{"compound": "B1 Be1 O4 Y1", "space_group": "#82", "method": "DFT-HSE06", "computed min. direct gap [eV]": 7.64}
{"compound": "P2 Rh1 Ta1", "space_group": "#194", "method": "DFT-r2SCAN", "total magnetic moment per atom [Bohr magnetons per atom]": 0.0}
{"compound": "Cl1 O6 Ta1 Te2", "space_group": "#2", "method": "r2SCAN+rVV10", "computed min. direct gap [eV]": 3.39}
{"compound": "bismuth(III) chloride", "space_group": "#167", "method": "DFT-r2SCAN", "computed min. direct gap [eV]": 2.67}
{"compound": "zinc antimonate", "space_group": "#162", "method": "DFT-r2SCAN", "ΔHf [eV atom⁻¹]": -1.5}
{"compound": "Ca1 N1 Ni1 P1", "space_group": "#129", "method": "DFT-r2SCAN", "computed band gap Eg [eV]": 0.0}
{"compound": "Cu1 In3 Tl1", "space_group": "#129", "method": "DFT-r2SCAN", "ρ [g/cm³]": 8.40, "decomposition energy (negative if stable) [meV per atom]": 35, "E_coh [eV atom⁻¹]": 2.65, "N(EF) [per eV per atom]": 0.33}
{"compound": "Br3 Li1 Sr1", "space_group": "#194", "method": "DFT-r2SCAN", "clamped-ion dielectric permittivity ε(∞)": 2.83, "lowest optical phonon frequency at Γ [cm-1]": 23, "highest zone-centre phonon wavenumber with the longitudinal-optical (LO) correction [cm-1]": 281, "mean polar phonon frequency [cm-1]": 110}
{"compound": "Ba1 H3 Na1", "space_group": "#221", "method": "DFT-r2SCAN", "cell volume per atom [Å³ per atom]": 15}
{"compound": "Na2 O3 Sn2", "space_group": "#31", "method": "DFT-HSE06", "computed band gap Eg [eV]": 2.0}
{"compound": "B2 Pr1 Re2", "space_group": "#70", "method": "DFT-r2SCAN", "remark": "4f moments left out", "total magnetic moment per atom [Bohr magnetons per atom]": 0.0}
{"compound": "Ca3Y5As4", "space_group": "R-3m", "system": "no spin", "method": "DFT-r2SCAN", "cell volume per atom [Å³ per atom]": 31}
{"compound": "Bi3 F16 Li2 Tl1", "space_group": "#81", "system": "wavelength: 1064", "method": "at 1064 nm, r2SCAN carried to HSE06's gap by Miller's rule", "largest effective nonlinear optical coefficient d_eff under phase matching at 1064 nm [pm/V]": 6.24, "phase-matched figure of merit d_eff²/n³ at 1064 nm [pm²/V²]": 8.78, "powder SHG coefficient at 1064 nm [pm/V]": 5.53, "largest nonlinear optical coefficient d at 1064 nm with all waves polarised in the same direction [pm/V]": 7.56}
{"compound": "B1 H4 K3", "space_group": "#156", "method": "r2SCAN+rVV10", "ΔHf [eV atom⁻¹]": -0.3}
{"compound": "Al2 Ga1 Li3 O6", "space_group": "#96", "method": "DFT-HSE06", "computed band gap Eg [eV]": 6.0}
{"compound": "Ga1 La1 Se2", "space_group": "#166", "method": "DFT-r2SCAN", "ρ [g/cm³]": 5.12, "decomposition energy (negative if stable) [meV per atom]": 194, "E_coh [eV atom⁻¹]": 4.40}
{"compound": "B1 Ga1 P2", "space_group": "#160", "method": "DFT-r2SCAN", "total magnetic moment per atom [Bohr magnetons per atom]": 0.0}
{"compound": "α-Bi2O2(SeO3)", "space_group": "Aem2", "method": "DFT-HSE06", "remark": "without LO-TO splitting", "top zone-centre optical mode [cm-1]": 849}
{"compound": "Ru1 Si1 Zr1", "space_group": "#189", "method": "DFT-r2SCAN", "rms electron velocity at the Fermi level [10⁵ m/s]": 4.92, "maximum-to-minimum plasma frequency ratio": 3.00}
{"compound": "monoclinic Sr2ScSbO6", "method": "r2SCAN, of the electrons alone, at long wavelengths", "optical index n": 1.975, "optical birefringence": 0.008}
{"compound": "RbBr3", "space_group": "R-3m", "method": "HSE06, on the structure from r2SCAN+rVV10, of the electrons alone, at long wavelengths", "refractive index from the HSE06 hybrid functional": 1.929, "HSE06 birefringence": 0.788}
{"compound": "C1 Hf2", "space_group": "#166", "method": "DFT-r2SCAN", "cell volume per atom [Å³ per atom]": 16}
{"compound": "Au1 Na1 Rb1", "space_group": "#62", "method": "DFT-r2SCAN", "total magnetic moment per atom [Bohr magnetons per atom]": 0.0}
{"compound": "Zr2NbC3", "space_group": "P-3m1", "method": "PBEsol, at 300 K with vibrations", "mean atomic volume at T = 300 K from the PBEsol functional with lattice vibrations [Å³ per atom]": 12.20}
{"compound": "Na5CaSnSb", "space_group": "Pmm2", "method": "r2SCAN+rVV10", "total magnetic moment per atom [Bohr magnetons per atom]": 0.0}
{"compound": "silver tetrachloroaluminate", "space_group": "#7", "method": "DFT-HSE06", "computed min. direct gap [eV]": 5.14}
{"compound": "K1 Rh2 Sb2", "space_group": "#139", "method": "r2SCAN+rVV10", "total magnetic moment per atom [Bohr magnetons per atom]": 0.0}
{"compound": "NaAcRh4", "space_group": "F-43m", "method": "DFT-r2SCAN", "total magnetic moment per atom [Bohr magnetons per atom]": 0.0}
{"compound": "La1 Na1 Pb1 Se3", "space_group": "#63", "method": "DFT-HSE06", "ΔHf [eV atom⁻¹]": -1.5}
{"compound": "Ba1 In1 La1 Te3", "space_group": "#12", "method": "DFT-HSE06", "computed min. direct gap [eV]": 1.31, "ρ [g/cm³]": 5.47}
{"compound": "Li5S2Cl", "space_group": "Imm2", "method": "DFT-r2SCAN", "ΔHf [eV atom⁻¹]": -1.6}
{"compound": "TiTaO4", "space_group": "Cmmm", "method": "r2SCAN+rVV10", "smallest principal value of ħω_p [eV]": 2.72, "solar absorptivity of a planar surface [%]": 69, "Q_LSP (−ε′/ε″) at 633 nm": 0.00, "reflectivity R(λ = 633 nm) [%]": 13}